In the lab, MoSe2 (P63/mmc) shows a band gap of 1.09 eV (indirect).
Task: estimate the DD-r2SCANH result for 2H-MoSe2.
Answer: calculated largest spacing between adjacent energy levels near the Fermi level 1.319 eV and calculated electronic gap between occupied and empty levels 1.319 eV

Task: estimate the DFT (r2SCAN) result for a neutral Cu interstitial in Ge8SSe7 (Cm) (32-atom cell).
Answer: calculated largest spacing between adjacent energy levels near the Fermi level 0.752 eV and calculated electronic gap between occupied and empty levels 0.000 eV

Task: estimate the hybrid DFT (HSE06) result for a neutral As-on-Al antisite (site 4 of 6) in Al6As5Sb (P3m1) (48-atom cell).
Answer: calculated largest spacing between adjacent energy levels near the Fermi level 0.360 eV and calculated electronic gap between occupied and empty levels 0.360 eV

Task: estimate the DD-r2SCANH result for titanium incorporated on the chromium sublattice (Ti_Cr) in Ca2CrO6Ta (C2/m, no. 12) (1 of 4 replaced) (remark: not the ground state; doubtful: the run may have ended in a false, metastable or unconverged electronic or spin state).
Answer: calculated largest spacing between adjacent energy levels near the Fermi level 2.653 eV, calculated electronic gap between occupied and empty levels 1.625 eV and cell spin magnetic moment 10 μB

Q: What does hybrid DFT (HSE06) give for Li substituting for Pb (site 1 of 3) in Pb3CdSn2Se6 (P1) (1 in 6)?
A: The calculated largest spacing between adjacent energy levels near the Fermi level is 0.651 eV and the calculated electronic gap between occupied and empty levels is 0.000 eV.

Q: What does DSH give for cadmium incorporated on the lithium sublattice (Cd_Li) (site 2 of 2) in Br6CsLi2Y (P1, no. 1) (1 of 6 replaced)?
A: The calculated largest spacing between adjacent energy levels near the Fermi level is 3.113 eV, the calculated electronic gap between occupied and empty levels is 2.851 eV, the cell spin magnetic moment is 1 μB and the maximum local spin moment is 0.424 μB.

Task: estimate the DFT (r2SCAN) result for germanium incorporated on the boron sublattice (Ge_B) in B2O6PtSr (R-3, no. 148) (1 of 8 replaced).
Answer: calculated largest spacing between adjacent energy levels near the Fermi level 1.851 eV and calculated electronic gap between occupied and empty levels 0.000 eV

Q: What does DFT (r2SCAN) give for Al3As4Ga3P2 (Pmm2, no. 25)?
A: The calculated largest spacing between adjacent energy levels near the Fermi level is 1.693 eV and the calculated electronic gap between occupied and empty levels is 1.693 eV.